DFT results

1. a-InGaZnO₄ model prepared by cooling at 270 K/ps, O atom (bonded to 2 Ga and 2 Zn; 3.63 Å from the defect) at interstitial H (charge -1; as a hydroxyl; nearest metals Zn at 2.4 Å, Zn at 2.5 Å, In at 2.7 Å, In at 2.8 Å and Ga at 3.2 Å): r²SCAN (remark: not checked against measurements; a learned potential made the glass; metals trap two of the electrons, and in HSE06 such forms are almost never as stable as charge +1; without the cell's charged background, about 0.2 eV higher per unit of positive charge; with the core hole its sign may differ) initial-state O 1s binding-energy shift (relative to its element's mean in the defect-free film) 0.18 eV, initial-state O 1s binding-energy shift (relative to the same atom without the defect) 0.13 eV